{"compound": "InGaZnO₄ in a low-density amorphous state at 5.53 g/cm³", "system": "O atom (neighbours Ga at 1.94 Å (which has 5 O), In at 2.08 Å (4 O), In at 2.19 Å (6 O); 3.5 Å from the defect) at an O vacancy (charge 0; the missing O was bonded to 2 In and 2 Ga; nearest metals Ga at 1.7 Å, In at 1.8 Å, In at 2.4 Å, Ga at 2.5 Å and In at 3.3 Å)", "method": "DFT (r2SCAN)", "remark": "such values missed their lab check; a learned potential made the glass", "¹⁷O quadrupolar coupling constant C_Q [MHz]": 4.73, "EFG asymmetry parameter η": 0.46}